Simulation summary

gas-phase dissociative electron attachment e⁻ + GaMe(NHtBu) → Ga(NHtBu) + CH3⁻ by r²SCAN-D4//ωB97X-D3(BJ) (remark: not checked against measurements) → thermochemical threshold at 0 K 1.25 eV
the gas-phase ion-pair formation e⁻ + InCl3(NHMe2) → InCl2(NHMe2)⁺ + Cl⁻ + e⁻ by r²SCAN-D4//ωB97X-D3(BJ) (remark: not checked against measurements) → thermochemical threshold at 0 K 7.28 eV